{"compound": "SrAl2As2O7 (0001) surface", "space_group": "R32", "method": "DFT (r2SCAN)", "surface energy σ [J m-2]": 0.80}
{"compound": "TbScTe (100) surface", "space_group": "P4/nmm", "method": "DFT (PBEsol)", "surface energy σ [J m-2]": 1.03}
{"compound": "K2Cu2ThS4", "space_group": "C2/m", "system": "(20-1) surface", "method": "r²SCAN+rVV10", "surface energy σ [J m-2]": 0.47}
{"compound": "ZrFe3 (10-14) surface", "space_group": "R-3m", "method": "DFT (r2SCAN)", "surface energy σ [J m-2]": 2.50}
{"compound": "CaBeSe2 (211) surface", "space_group": "I-42d", "method": "DFT (r2SCAN)", "remark": "perhaps lowered by a distortion", "surface energy σ [J m-2]": 0.46}
{"compound": "Sc6Te2S (10-1) surface", "space_group": "P21/c", "method": "DFT (r2SCAN)", "surface energy σ [J m-2]": 1.03}
{"compound": "Zr5CSb3 (10-10) surface", "space_group": "P63/mcm", "method": "DFT (r2SCAN)", "surface energy σ [J m-2]": 1.16}
{"compound": "NdB6 (110) surface", "space_group": "Pm-3m", "method": "DFT (r2SCAN)", "surface energy σ [J m-2]": 1.84}
{"compound": "CoGe2 (111) surface", "space_group": "Cmce", "system": "nonmagnetic calculation", "method": "DFT (PBEsol)", "surface energy σ [J m-2]": 1.30}
{"compound": "Ni2Te3O8 (111) surface", "space_group": "C2/c", "method": "r²SCAN+U", "surface energy σ [J m-2]": 0.46}
{"compound": "Y5Ag2Bi (001) surface", "space_group": "I4/mcm", "method": "DFT (r2SCAN)", "surface energy σ [J m-2]": 0.90}
{"compound": "Na13Cd3 (211) surface", "space_group": "Amm2", "method": "r²SCAN+rVV10", "surface energy σ [J m-2]": 0.33}
{"compound": "BaY2NiO5", "space_group": "Immm", "system": "(013) surface", "method": "r²SCAN+U", "surface energy σ [J m-2]": 1.07}
{"compound": "K2AlF5", "space_group": "P4/mmm", "system": "(100) surface", "method": "r²SCAN+rVV10", "remark": "may be polar", "surface energy σ [J m-2]": 1.40}
{"compound": "MnCo5Ga4 (110) surface", "space_group": "P4/mmm", "method": "DFT (r2SCAN)", "surface energy σ [J m-2]": 1.74}
{"compound": "tetragonal Sr2NiMoO6 (100) surface", "method": "r²SCAN+U", "surface energy σ [J m-2]": 1.10}